compound  space group  system  functional  cubic forces at classical thermal displacements percent of harmonic  four phonon percent of heat carrying phonons scattering  tunnelling percent of conductivity
Ba<sub>3</sub>Ca<sub>3</sub>As<sub>4</sub>P<sub>2</sub>  P-62m  for T = 300 K  r2SCAN+rVV10  21  8  8
NiMnTi2O6  R3  at 600 K  r2SCAN+U  21  10  18